Calculated properties

| crystal | symmetry | method | remark | highest optical phonon frequency at Γ [cm-1] |
|---|---|---|---|---|
| MgCaC2N4 | R-3m | PET-OMat-S (machine-learned potential) | without LO-TO splitting | 2274 |